Simulation summary

When the aqueous [TiF2(OH)2(H2O)2] complex (distorted octahedral, S = 0) is calculated with B3LYP-D4/C-PCM with no outer waters, the O-H bond distance (most positive H) is 0.971 Å, the ZPE is 202.5 kJ/mol and the co-ordination number of the titanium centre is 6.